Computed values

Task: estimate the r2SCAN result for a neutral Ni vacancy in tetragonal Co3NiAl4 [P4/mmm] (32-atom simulation cell, with respect to the elemental phases) (remark: doubtful).
Answer: formation energy 1.3 eV

Q: What does PBEsol give for a neutral P vacancy (site 2 of 2) in Ta5As2P3 [P-6m2] (30-atom cell, from the pure elements)?
A: The formation energy is 4.8 eV.

Task: estimate the r2SCAN result for a neutral Se vacancy in triclinic KAuCdSe2 [P-1] (30-atom simulation cell, with respect to the elemental phases).
Answer: formation energy 2.1 eV

Task: estimate the r2SCAN result for a neutral Au vacancy (next to 3 In and 6 Sc) in hexagonal ScAuIn [P-62m] (27-atom simulation cell, with respect to the elemental phases).
Answer: formation energy 2.3 eV